[rev-vdW-DF2//r2SCAN+rVV10] Si(111), with one H on each top Si atom, after replacing 5.2 H per nm² by Br, removal of one surface atom as SiBr4(g), 1.15 nm² cell (remark: not checked against measurements; an upper bound): ΔE_rem (minimum over sites found, any ligands supplied by the surface) = 6.64 eV